First-principles data

scission of surface-bound CHC(CF3)(O)O into surface-bound CF3C(O)O and CH on Ir(100) by RPBE//rev-vdW-DF2 => forward activation barrier from the adsorbed reactant 0.46 eV
reaction Ru(cymene)(chd)* → Ru(cyclo[CH2CHCHCHCHCH])(cymene)* + H* on Ru(10-15) precovered with 5.9 O per nm², 1.69 nm² cell, chd: 1,3-cyclohexadiene, cymene: p-cymene by RPBE//rev-vdW-DF2 (remark: the layer rearranges into a higher form than its reference, and a lower one may exist; an adsorbate's ring lies on the surface, and has nearly left its metal; an adsorbed state may be short-lived; it may split as it lands; the barrier may be far too high, as the path may not begin at the reactant's lowest pose; the search may have missed a lower arrangement of the layer; the reactant is unbound in this method, so this means little) => forward activation barrier from the adsorbed reactant 0.47 eV
dissociation of adsorbed SiClI into adsorbed SiI and Cl on Mo/Si-terminated tetragonal MoSi2(110) by r²SCAN+rVV10//rev-vdW-DF2 (remark: the same calculation in rev-vdW-DF2 missed its lab check) => forward activation barrier from the adsorbed reactant 0.40 eV
the reaction Hf(NH3)Br3* → HfBr3* + NH3* on Hf/N-terminated HfN(100) by optB88-vdW//rev-vdW-DF2 (remark: the same calculation in rev-vdW-DF2 missed its lab check) => forward activation barrier from the adsorbed reactant 0.73 eV